Simulation summary

Sn2C (I-4m2, No. 119) | DFT-LDA | electronic density of states near the Fermi level (within about 0.2 eV) 0.368 states/eV per atom
Mg2Zn2S3Te (R3m, No. 160), +0.75% biaxial strain in the (0001) plane | r2SCAN meta-GGA (remark: without LO-TO splitting) | highest optical phonon frequency at Γ 393 1/cm
Mg2ScZn (F-43m, No. 216) | WC | electronic density of states near the Fermi level (within about 0.2 eV) 0.459 states/eV per atom | avg. Fermi velocity vF 5.719 10⁵ m/s
Ti6GaSn2 (P-62m, No. 189) | r2SCAN meta-GGA | formation enthalpy -0.38 eV per atom